Computed values

r2SCAN gives SrMg3 (P63/mmc, No. 194) (+2.25% biaxial strain in the (0001) plane, other dimensions held) (remark: doubtful) an energy relative to the unstrained cell of 4.222 meV/atom.